First-principles data

At the DFT-PBEsol level, the (11-20) rhombohedral BiAlO3 surface (R3c) (5.4-Å-thick slab) (remark: doubtful: it includes the strain energy of another functional's geometry) shows a surface energy σ of 1.2 J/m². At the PW91 level, the (11-20) ordered CsCl0.5I0.5 surface (R-3m) (10.0-Å-thick slab) (remark: doubtful: it includes the strain energy of another functional's geometry) shows a surface energy σ of 0.1 J/m².